Computed values

Calculations on tetragonal GaFe6Ta in P4/mmm with r2SCAN (remark: doubtful: it includes the strain energy of another functional's geometry) yield an E_f of 0.0 eV atom⁻¹.
With r2SCAN, we obtain for rhombohedral FeRe3Hf2 in R-3m (remark: doubtful: it includes the strain energy of another functional's geometry) an E_f of -0.4 eV atom⁻¹.